First-principles data

Crystal  Symmetry  Case  Functional  Density of states within about 0.2 eV of the Fermi level [states/eV per atom]
WSTe  F-43m  (001) surface, 10.2 Å film  r2SCAN+D3(BJ)  0.539